According to HSE, the complex formed by a Ge-on-Zr substitution and a N-on-O substitution in monoclinic zirconium oxide (P2₁/c) (charge 0, spin 1/2, on the O site with 3 Zr at a mean 2.09 Å, about C1 symmetry, nucleus: O with 1 Ge at 1.86 Å and 2 Zr at 2.07 to 2.18 Å, 2.73 Å from the atom with the most spin) (remark: this charge is never the stable one) has a spin-up minus spin-down p occupation in the atom's PAW sphere of 0.013 electrons.